When LaCuAl3 (space group I4mm) is calculated with isotropic Eliashberg theory in PBEsol, the superconducting critical temperature T_c from the isotropic Eliashberg equations is 0.0 K.
We ran isotropic Eliashberg theory in PBEsol on C14 Laves phase Na2Ba and found that its superconducting critical temperature T_c from the isotropic Eliashberg equations is 0.0 K.
When Ti2W (space group P-3m1) is calculated with isotropic Eliashberg theory in PBEsol, the superconducting critical temperature T_c from the isotropic Eliashberg equations is 12.2 K.
When molybdenum tetraboride (space group R-3m) is calculated with isotropic Eliashberg theory in r2SCAN, the superconducting critical temperature T_c from the isotropic Eliashberg equations is 0.0 K.
When ZnAl2 (space group P-3m1) is calculated with isotropic Eliashberg theory in PBEsol, the superconducting critical temperature T_c from the isotropic Eliashberg equations is 1.5 K.
When Ti3NbAu2C2 (space group P3m1) is calculated with isotropic Eliashberg theory in PBEsol, the superconducting critical temperature T_c from the isotropic Eliashberg equations is 2.0 K.
We ran isotropic Eliashberg theory in r2SCAN on ordered SnSb0.5As0.5 (space group R-3m) and found that its superconducting critical temperature T_c from the isotropic Eliashberg equations is 1.6 K.
We ran isotropic Eliashberg theory in PBEsol on TaNb2MoCo2 (space group Fmm2) and found that its superconducting critical temperature T_c from the isotropic Eliashberg equations is 1.5 K.
We ran isotropic Eliashberg theory in PBEsol on ScMo2AlC2 (space group P6_3/mmc) and found that its superconducting critical temperature T_c from the isotropic Eliashberg equations is 0.5 K.
We ran isotropic Eliashberg theory in PBEsol on Ti2Mo (space group P-3m1) and found that its superconducting critical temperature T_c from the isotropic Eliashberg equations is 9.5 K.
We ran isotropic Eliashberg theory in PBEsol on AuCdSb (space group F-43m) and found that its superconducting critical temperature T_c from the isotropic Eliashberg equations is 0.2 K.
We ran isotropic Eliashberg theory in PBEsol on Sr2GaAlSi2 (space group Pmm2) and found that its superconducting critical temperature T_c from the isotropic Eliashberg equations is 5.9 K.